Task: estimate the B3LYP-D4/C-PCM with no outer waters result for aqueous-phase [Au(OH)4]− (square planar, singlet).
Answer: Au–OH bond length 2.002 Å

Task: estimate the transition-state theory on r2SCAN+rVV10 result for the reaction Si-C + H2O → Si-OH + H-C of one molecule with one Si-C bond in amorphous SiCN:H with a hydrogen content of 39 at.% (simulation cell Si36N22C28H54) (at one 1.85 Å bond picked as typical, with the attacked Si bonded to 1 H, 1 N and 2 C, and the leaving C to 1 H and 3 Si at angles of 106°, 110° and 116° to the bond) (remark: not checked against measurements; the glass is a bond-switching model; no tunnelling or back reaction).
Answer: log10 of the attempt frequency in s⁻¹ at 900 °C, including the zero-point energy factor 12.5

Q: What does PBEsol ΔSCF on r2SCAN+rVV10 geometries give for a C atom (bonded to O and Ru, and to 3 Ru of the surface; one of 3 alike) of intact adsorbed tricarbonyl(2,3-dimethylbutadiene)ruthenium on bare (0001)-oriented ruthenium surface (coverage 0.99 per nm²) (remark: its lab check passed, but had no case like this; at best metastable, as a reacted form is lower)?
A: The binding energy of the C 1s photoemission line (zero at the Fermi level, calibrated using one measured line) is 285.55 eV.

Q: What does r2SCAN+rVV10//rev-vdW-DF2 give for the reaction Rh(C2H4)2Cp(g) + SiHCl3(g) + 3/2 H2(g) → RhSi(s) + CpH(g) + 2 C2H4(g) + 3 HCl(g) (remark: this method missed its lab check, putting depositions too far uphill)?
A: The E_elec(products) − E_elec(reactants) is 1.14 eV, the ΔG at 200 °C with each gas at 1 bar is -0.74 eV, the ΔG at 300 °C with each gas at 1 bar is -1.13 eV and the ΔG at 400 °C with each gas at 1 bar is -1.50 eV.

Q: What does HSE06 on r2SCAN geometries give for a Zn atom (neighbours O at 1.88, 1.90 and 1.99 Å; nearest metal Zn at 2.75 Å; 2.03 Å from the defect) at an O vacancy (charge +1; the missing O was bonded to 2 In and 2 Zn; nearest metals In at 2.0 Å, Zn at 2.0 Å, In at 2.5 Å, Zn at 2.6 Å and Zn at 3.5 Å) in amorphous In-Ga-Zn oxide (In:Ga:Zn = 1:1:2) (remark: a learned potential made the glass; this form is never the stable one in HSE06)?
A: The local s spin magnetization inside the PAW sphere is -0.001 electrons, the p-projected spin density integrated over the atomic PAW sphere is 0.012 electrons and the d-orbital spin population in the atom's PAW sphere is 0.018 electrons.

Task: estimate the r²SCAN result for the Cd_Ga-H_i complex in zinc-blende GaP (space group #216) (charge 0, C3v symmetry, local vibrational mode: the highest of 4, mainly a stretch of P-H).
Answer: vibrational frequency in the harmonic approximation 2536 cm^-1, harmonic vibrational frequency (64-site supercell, single k-point) 2550 cm^-1 and harmonic frequency with the defect's H replaced by D 1816 cm^-1

Q: What does ωB97M-V/SMD//B3LYP-D4 give for the aqueous cleavage of the Ge-H bond of Ge(OH)3-H by F⁻ (3 further explicit waters, etchant at 1 mol/L, associative path) (remark: this method missed its lab check; ωB97M-V's barriers for Ge and SiGe are far above those from measured etch rates)?
A: The ΔE‡_elec(gas) contribution to ΔG‡ (25 °C) is -2.4 kJ mol⁻¹, the solvation part of ΔG_act (continuum model, T = 25 °C) is 97.8 kJ mol⁻¹, the contribution of the zero-point energy change to the free energy of activation at 25 °C is -6.0 kJ mol⁻¹, the ΔH‡_thermal (25 °C, excl. ZPE) is -6.1 kJ mol⁻¹ and the −TΔS‡ at 25 °C is 65.9 kJ mol⁻¹.

Task: estimate the PW6B95-D3(BJ)//ωB97X-D3(BJ) result for the reactant complex of the gas-phase protolysis HfCl4 + N2H4 → Hf(NH2NH)Cl3 + HCl (singlet) (remark: not checked against measurements).
Answer: 298 K enthalpy referenced to the isolated reactants -108.9 kJ mol⁻¹